Calculated properties

At the LAK on r2SCAN geometries level, an O atom (bonded to 2 Ga and 1 Zn; 3.00 Å from the defect) at interstitial H (charge -1; as H on metal; nearest metals Ga at 1.6 Å, Zn at 2.1 Å, Ga at 2.3 Å, Ga at 2.9 Å and Ga at 3.1 Å) in amorphous Ga-Zn mixed oxide with a molar Ga-to-Zn ratio of 2:1 (remark: such values missed their lab check; a learned potential made the glass; usually not the lowest form at this charge; includes a lasting rearrangement of the glass) shows a ¹⁷O quadrupolar coupling constant C_Q of 4.11 MHz.

According to HSE06 on r2SCAN geometries, an O atom (bonded to 1 Ga and 3 Zn at 1.86 to 2.09 Å) in amorphous Ga-Zn mixed oxide with a molar Ga-to-Zn ratio of 1:5 (pristine structure from quench run 6) (remark: such values missed their lab check; a learned potential made the glass; the sign means little, as η is near 1) has a ¹⁷O quadrupolar coupling constant C_Q of -2.06 MHz.

According to HSE06 on r2SCAN geometries, an O atom (bonded to 3 In; 3.23 Å from the defect) at an O vacancy holding two H (charge 0; as two H on metals; the missing O was bonded to 3 In; nearest metals In at 1.8 Å, In at 2.2 Å, In at 2.3 Å, In at 3.1 Å and In at 3.3 Å) in amorphous In-Zn mixed oxide with a molar In-to-Zn ratio of 5:1 (remark: such values missed their lab check; a learned potential made the glass; includes a lasting rearrangement of the glass) has a ¹⁷O quadrupolar coupling constant C_Q of 3.26 MHz.

According to r2SCAN, an O atom (bonded to 3 In and 1 Zn at 1.87 to 2.23 Å) in amorphous In-Ga-Zn oxide (In:Ga:Zn = 2:1:3) (defect-free, quenched sample 5) (remark: such values missed their lab check; a learned potential made the glass) has a ¹⁷O quadrupolar coupling constant C_Q of 2.33 MHz and an asymmetry parameter of the nuclear quadrupole interaction of 0.71.

According to HSE06 on r2SCAN geometries, an O atom (bonded to 3 Ga; 3.52 Å from the defect) at an O vacancy holding one H (charge -1; as H on metal; the missing O was bonded to 2 Ga and 2 Zn; nearest metals Zn at 1.6 Å, Ga at 1.8 Å, Ga at 2.1 Å, Zn at 2.2 Å and Ga at 3.2 Å) in amorphous Ga-Zn mixed oxide with a molar Ga-to-Zn ratio of 5:1 (remark: such values missed their lab check; a learned potential made the glass; metals trap two of the electrons) has a ¹⁷O quadrupolar coupling constant C_Q of 5.75 MHz.

According to r2SCAN, an O atom (neighbours In at 2.16 Å (which has 5 O), In at 2.16 Å (5 O), In at 2.26 Å (5 O), In at 2.27 Å (6 O); 2.71 Å from the defect) at an O vacancy (charge +2; the missing O was bonded to 3 In; nearest metals In at 2.1 Å, In at 2.3 Å, In at 2.4 Å, In at 3.0 Å and In at 3.2 Å) in amorphous InGaZnO_x (In/Ga/Zn molar ratio 5/1/6) (remark: such values missed their lab check; a learned potential made the glass) has a ¹⁷O quadrupolar coupling constant C_Q of 0.96 MHz and an asymmetry parameter of the nuclear quadrupole interaction of 0.12.

At the HSE06 on r2SCAN geometries level, an O atom (bonded to 3 In and 1 Ga at 1.85 to 2.39 Å) in amorphous In-Ga mixed oxide with a molar In-to-Ga ratio of 2:1 (pristine structure from quench run 7) (remark: such values missed their lab check; a learned potential made the glass) shows a ¹⁷O quadrupolar coupling constant C_Q of 2.46 MHz.

At the HSE06 on r2SCAN geometries level, an O atom (bonded to 2 In and 2 Zn; 3.74 Å from the defect) at an O vacancy with one H 2.3 Å away (charge -1; as H on metal; the missing O was bonded to 1 In and 3 Zn; the metals nearest to the vacant site are In at 1.5 Å, Zn at 1.7 Å, Zn at 1.9 Å, Zn at 2.4 Å and Zn at 3.4 Å) in amorphous In-Zn mixed oxide with a molar In-to-Zn ratio of 1:1 (remark: such values missed their lab check; a learned potential made the glass; it may ionize in a larger cell; metals trap two of the electrons, and in HSE06 such forms are almost never as stable as charge +1) shows a ¹⁷O quadrupolar coupling constant C_Q of 3.73 MHz.

According to LAK on r2SCAN geometries, an O atom (bonded to 1 In and 3 Zn; 2.56 Å from the defect) at an O vacancy with one H 3.9 Å away (charge -1; as H on metal; the missing O was bonded to 1 In and 3 Zn; the metals nearest to the vacant site are In at 1.7 Å, Zn at 1.8 Å, In at 2.4 Å, In at 2.5 Å and Zn at 3.2 Å) in amorphous In-Zn mixed oxide with a molar In-to-Zn ratio of 1:2 (remark: such values missed their lab check; a learned potential made the glass; it may ionize in a larger cell; metals trap two of the electrons, and in HSE06 such forms are almost never as stable as charge +1; includes a lasting rearrangement of the glass) has a ¹⁷O quadrupolar coupling constant C_Q of -1.01 MHz.

At the HSE06 on r2SCAN geometries level, an O atom (bonded to 3 Ga; 2.69 Å from the defect) at interstitial H (charge -1; as H on metal; nearest metals Ga at 1.6 Å, Ga at 2.3 Å, Ga at 2.4 Å, Ga at 2.9 Å and In at 3.2 Å) in amorphous In-Ga mixed oxide with a molar In-to-Ga ratio of 1:5 (remark: such values missed their lab check; a learned potential made the glass; usually not the lowest form at this charge) shows a ¹⁷O quadrupolar coupling constant C_Q of 6.86 MHz.

According to HSE06 on r2SCAN geometries, an O atom (bonded to 3 Ga at 1.84 to 2.00 Å) in amorphous InGaZnO_x (In/Ga/Zn molar ratio 1/4/1) (pristine structure from quench run 3) (remark: such values missed their lab check; a learned potential made the glass) has a ¹⁷O quadrupolar coupling constant C_Q of 5.46 MHz.

At the HSE06 on r2SCAN geometries level, an O atom (bonded to 1 Ga and 3 Zn at 1.88 to 2.42 Å) in amorphous Ga-Zn mixed oxide with a molar Ga-to-Zn ratio of 1:2 (pristine structure from quench run 7) (remark: such values missed their lab check; a learned potential made the glass; the sign means little, as η is near 1) shows a ¹⁷O quadrupolar coupling constant C_Q of 4.00 MHz.

At the HSE06 on r2SCAN geometries level, an O atom (bonded to 1 Ga and 2 Zn at 1.83 to 1.99 Å) (the lower in coupling of 2 such) in amorphous Ga-Zn mixed oxide with a molar Ga-to-Zn ratio of 1:1 (pristine structure from quench run 7) (remark: such values missed their lab check; a learned potential made the glass) shows a ¹⁷O quadrupolar coupling constant C_Q of -3.57 MHz.

At the r2SCAN level, an O atom (of a hydroxyl; neighbours Ga at 1.89 Å (which has 4 O), Ga at 2.11 Å (5 O); H at 0.971 Å; 0.97 Å from the defect) at interstitial H (charge +1; as a hydroxyl; nearest metals Ga at 2.4 Å, Ga at 2.5 Å, Ga at 3.2 Å, Ga at 3.2 Å and In at 3.5 Å) in amorphous InGaZnO_x (In/Ga/Zn molar ratio 2/3/1) (remark: such values missed their lab check; a learned potential made the glass; includes a lasting rearrangement of the glass) shows a ¹⁷O quadrupolar coupling constant C_Q of -5.89 MHz and an asymmetry parameter of the nuclear quadrupole interaction of 0.63.

At the LAK on r2SCAN geometries level, an O atom (bonded to 3 In; 1.73 Å from the defect) at interstitial H (charge -1; as a hydroxyl; nearest metals In at 2.7 Å, In at 2.8 Å, In at 2.8 Å, In at 3.0 Å and In at 3.0 Å) in amorphous In-Ga-Zn oxide (In:Ga:Zn = 10:1:1) (remark: such values missed their lab check; a learned potential made the glass; metals trap two of the electrons, and in HSE06 such forms are almost never as stable as charge +1; includes a lasting rearrangement of the glass) shows a ¹⁷O quadrupolar coupling constant C_Q of 2.94 MHz.

At the HSE06 on r2SCAN geometries level, an O atom (bonded to 2 Ga at 1.83 to 1.89 Å) in amorphous Ga2O3 (defect-free, quenched sample 5) (remark: such values missed their lab check; a learned potential made the glass; the sign means little, as η is near 1) shows a ¹⁷O quadrupolar coupling constant C_Q of -5.02 MHz.

According to HSE06 on r2SCAN geometries, an O atom (bonded to 1 In and 2 Ga; to 1 In and 3 Ga without the defect; 1.88 Å from the defect) at an O vacancy (charge +2; the missing O was bonded to 1 In and 2 Ga; nearest metals Ga at 2.0 Å, Ga at 2.3 Å, In at 2.5 Å, Ga at 2.9 Å and Ga at 3.1 Å) in amorphous In-Ga mixed oxide with a molar In-to-Ga ratio of 1:2 (remark: such values missed their lab check; a learned potential made the glass) has a ¹⁷O quadrupolar coupling constant C_Q of 5.67 MHz.

According to HSE06 on r2SCAN geometries, an O atom (bonded to 1 Ga and 3 Zn at 1.88 to 2.13 Å) in amorphous In-Ga-Zn oxide (In:Ga:Zn = 1:1:2) (defect-free, quenched sample 8) (remark: such values missed their lab check; a learned potential made the glass) has a ¹⁷O quadrupolar coupling constant C_Q of -2.18 MHz.

At the HSE06 on r2SCAN geometries level, an O atom (bonded to 3 In and 1 Zn at 2.07 to 2.15 Å) in amorphous In-Zn mixed oxide with a molar In-to-Zn ratio of 2:1 (pristine structure from quench run 4) (remark: such values missed their lab check; a learned potential made the glass; the sign means little, as η is near 1) shows a ¹⁷O quadrupolar coupling constant C_Q of 0.59 MHz.

At the HSE06 on r2SCAN geometries level, an O atom (bonded to 2 In, 1 Ga and 1 Zn at 1.88 to 2.41 Å) in amorphous InGaZnO_x (In/Ga/Zn molar ratio 2/1/2) (pristine structure from quench run 7) (remark: such values missed their lab check; a learned potential made the glass) shows a ¹⁷O quadrupolar coupling constant C_Q of 2.87 MHz.

At the r2SCAN level, an O atom (bonded to 3 In and 1 Ga; 2.83 Å from the defect) at an O vacancy holding one H (charge +1; as H on metal; the missing O was bonded to 2 In and 1 Ga; nearest metals Ga at 1.8 Å, In at 2.2 Å, In at 2.3 Å, In at 3.6 Å and Ga at 3.7 Å) in amorphous InGaZnO_x (In/Ga/Zn molar ratio 3/2/1) (remark: such values missed their lab check; a learned potential made the glass) shows a ¹⁷O quadrupolar coupling constant C_Q of -2.45 MHz and an asymmetry parameter of the nuclear quadrupole interaction of 0.89.

According to HSE06 on r2SCAN geometries, an O atom (bonded to 2 In and 1 Ga; to 3 In and 1 Ga without the defect; 3.08 Å from the defect) at an O vacancy holding one H (charge +1; as H on metal; the missing O was bonded to 1 In, 2 Ga and 1 Zn; nearest metals Ga at 1.8 Å, Zn at 1.8 Å, In at 2.2 Å, Ga at 2.9 Å and In at 3.7 Å) in amorphous InGaZnO_x (In/Ga/Zn molar ratio 2/1/1) (remark: such values missed their lab check; a learned potential made the glass) has a ¹⁷O quadrupolar coupling constant C_Q of 5.86 MHz.

At the HSE06 on r2SCAN geometries level, an O atom (bonded to 1 In and 2 Ga; to 1 In and 3 Ga without the defect; 3.75 Å from the defect) at an O vacancy holding two H (charge +2; as one H on metal and a hydroxyl; the missing O was bonded to 3 In and 1 Ga; nearest metals In at 2.0 Å, In at 2.2 Å, Ga at 2.4 Å, In at 2.8 Å and In at 3.8 Å) in amorphous In-Ga oxide (In:Ga = 1:1) (remark: such values missed their lab check; a learned potential made the glass) shows a ¹⁷O quadrupolar coupling constant C_Q of 4.66 MHz.

According to LAK on r2SCAN geometries, an O atom (bonded to 2 In, 1 Ga and 1 Zn; 3.30 Å from the defect) at interstitial H (charge -1; as H on metal; nearest metals In at 1.8 Å, In at 2.2 Å, In at 2.8 Å, Ga at 3.6 Å and In at 3.6 Å) in amorphous InGaZnO_x (In/Ga/Zn molar ratio 3/1/1) (remark: such values missed their lab check; a learned potential made the glass; the structure isn't a minimum in HSE06; usually not the lowest form at this charge; includes a lasting rearrangement of the glass) has a ¹⁷O quadrupolar coupling constant C_Q of 2.10 MHz.